First-principles data

Within HSE, Ge5Te4S [Imm2] is found to have a valence-band Nv*K* at the HSE06 level of 3.1, a minimum effective mass of holes over all directions at the HSE06 level of 0.07 m_e, a largest principal hole effective mass (HSE06) of 0.89 m_e, a minimum same-k energy spacing between the topmost valence band and the next near the valence band maximum in HSE06 of 0.14 eV, an assured HSE06 complexity factor for holes of 3.1 and an assured hole density-of-states effective mass (HSE06) of 0.28 m_e.
AgZn2InTe4 [I-42m] was studied in r2SCAN+rVV10, where its (001) surface energy (lowest-energy termination) equals 0.415 J/m^2.
Within r²SCAN, Hf4GaC2(023) surface [Cmcm] is found to have a γ_surf of 2.15 J/m^2.
L10 NiPt [P4/mmm] was studied in OFR2, where its magnetic moment per atom equals 0.54 μB/atom. In the lab, NiPt (disordered, Fm-3m) shows a saturation moment per atom of 0.25 μB (disordered, vibrating sample magnetometer).
Within r²SCAN, Ce2NiRu [P2_1/c] is found to have a mass per unit volume of 9.04 g/cc, an energy above the convex hull of competing phases of 112 meV/atom, an atomization energy per atom of 5.06 eV atom⁻¹ and a N(EF) of 1.16 per eV per atom.
CaNiSiN [P4/nmm] was studied in r2SCAN, for its lowest face, where its specific surface energy equals 0.93 J/m^2 and its work function equals 2.08 eV.
Within HSE, ZnBe2Te3 [Cc] is found to have a computed Eg of 2.74 eV.
Zn2Si2As3P [C2] was studied in the study of doping limits (r2SCAN+rVV10, against HSE06's band edges), where its EC − EF at the n-type doping limit equals 0.26 eV, its EF − EV at the p-type doping limit equals -0.32 eV and its larger of the doping-limit offsets EC − E_lim(n) and E_lim(p) − EV equals 0.26 eV.